Calculated properties

Y2Ni4AuGe3 [P-4m2] / r²SCAN / electric field gradient (EFG) V_zz at gold nuclei 0.29 ×10²¹ V/m² / EFG asymmetry (Au) 0.00 / size of the Au NMR quadrupolar coupling C_Q 3.84 MHz / highest zero-field quadrupole resonance frequency of the Au nuclei 1.92 MHz
intermetallic Sc3Au2Hg3 [P-62m] / r²SCAN / electric field gradient (EFG) V_zz at gold nuclei 10.4 ×10²¹ V/m² / EFG asymmetry (Au) 0.00
niobium iridium gallium antimonide (Nb2Ir2GaSb) [I-42d] / r²SCAN / electric field gradient (EFG) V_zz at iridium nuclei -10.6 ×10²¹ V/m² / EFG asymmetry (Ir) 0.90
intermetallic Ti3MoAu [Cmcm] / r²SCAN / electric field gradient (EFG) V_zz at gold nuclei -1.46 ×10²¹ V/m² / EFG asymmetry (Au) 0.40
intermetallic La2Mg4NiIr [Amm2] / r²SCAN / electric field gradient (EFG) V_zz at iridium nuclei -28.2 ×10²¹ V/m² / EFG asymmetry (Ir) 0.97
K2AuAsS4 [P21/m] / r2SCAN+rVV10 / electric field gradient (EFG) V_zz at gold nuclei -54.5 ×10²¹ V/m² / EFG asymmetry (Au) 0.46 / size of the Au NMR quadrupolar coupling C_Q 721 MHz / highest zero-field quadrupole resonance frequency of the Au nuclei 373 MHz
strontium nickel iridium arsenide (SrNiIrAs2) [I-4m2] / r²SCAN / electric field gradient (EFG) V_zz at iridium nuclei 3.21 ×10²¹ V/m² / EFG asymmetry (Ir) 0.00 / size of the Ir NMR quadrupolar coupling C_Q 63.3 MHz / highest zero-field quadrupole resonance frequency of the Ir nuclei 31.6 MHz
Ba2PtCu [P21/m] / r²SCAN / electric field gradient (EFG) V_zz at platinum nuclei 16.5 ×10²¹ V/m² / EFG asymmetry (Pt) 0.53